Computed values

| formula | symmetry | system | theory | remark | result |
|---|---|---|---|---|---|
| Lu(OH)2Br | P2_1/m | - | r2SCAN with spin–orbit coupling | - | VB spin splitting 0.00 meV; valence-band spin-splitting strength α_v 0.00 eV Å; conduction band spin-splitting energy 0.00 meV; spin-splitting parameter α of the conduction band 0.00 eV Å |
| La2CuAl6Si4 | R-3m | - | r²SCAN | - | mean atoms-in-molecules (AIM) charge on La 1.43 e; mean atoms-in-molecules (AIM) charge on Cu -3.13 e; mean atoms-in-molecules (AIM) charge on Al 1.69 e; mean atoms-in-molecules (AIM) charge on Si -2.47 e |
| YAuZnIn | F-43m | - | r²SCAN | - | mean atoms-in-molecules (AIM) charge on Y 1.65 e; mean atoms-in-molecules (AIM) charge on Au -1.35 e; mean atoms-in-molecules (AIM) charge on Zn -0.41 e; mean atoms-in-molecules (AIM) charge on In 0.11 e |
| NaAgIn2S4 | I-4 | - | r2SCAN+rVV10 | - | mean atoms-in-molecules (AIM) charge on Na 0.85 e; mean atoms-in-molecules (AIM) charge on Ag 0.43 e; mean atoms-in-molecules (AIM) charge on In 1.35 e; mean atoms-in-molecules (AIM) charge on S -0.99 e |
| Rb2MnF6 | Fm-3m | - | r2SCAN+U | - | slope of E_g versus pressure -14.0 meV/GPa; calculated bandgap volume deformation potential α_V 0.29 eV; calculated logarithmic volume derivative of the minimum direct bandgap 0.29 eV; logarithmic volume derivative of the magnetic moment 0.02; bulk modulus under hydrostatic loading 21.0 GPa |
| LaRh2Zn9 | I4_1/amd | - | r²SCAN | metallic, and in good metals electrons carry most of the heat | K/μ 2.69; longitudinal wave velocity 4.42 km/s; shear sound velocity 2.20 km/s; mean acoustic wave velocity 2.47 km/s; Debye temperature θ_D 293 K; κ_L,min 0.78 W/m·K |
| Y4BiTe3 | I4/mmm | - | r2SCAN+rVV10 | - | volume per atom 29 Å^3/atom |
| Mn2Ir5GaB2 | P4/mbm | - | r²SCAN | - | D(E_F) with spin-orbit interaction 0.25 per eV per atom |
| LaYAg | I4mm | - | r²SCAN | - | occupation n_5d per La atom 2.4; occupied La 5d band center relative to the Fermi level -1.18 eV; occupation n_4f per La atom 0.1; occupied La 4f band center relative to the Fermi level -0.83 eV; occupation n_4d per Y atom 2.0; occupied Y 4d band center relative to the Fermi level -1.24 eV |
| Rb2NaInSb2 | Ibam | - | r2SCAN+rVV10 | - | electron density-of-states effective mass 1.9 m0; effective density of states at the conduction band edge at room temperature 6.5e+19 cm⁻³; energy difference between the first and second conduction bands 0.13 eV; hole effective mass m_p* 0.92 m0; m*_DOS,h 1.7 m0; 300 K effective density of valence-band states N_V 5.4e+19 cm⁻³ |
| TlMnNpCl6 | P-31c | Mössbauer hyperfine parameters of 237Np | r²SCAN | - | neptunium isomer shift referenced to NpAl2 29 mm/s |
| Sc2Mn3 | Cmce | - | r²SCAN | - | E_form 0.0 eV atom⁻¹ |